Q: What does PBE give for Li6TaNb2O6 (space group P-31m) (remark: doubtful: it includes the strain energy of another functional's geometry)?
A: The ΔE$_{mix}$ vs. P$\bar{3}$m1 Li$_2$TaO$_2$ and P$\bar{3}$m1 Li$_2$NbO$_2$ is -1.308 meV/atom.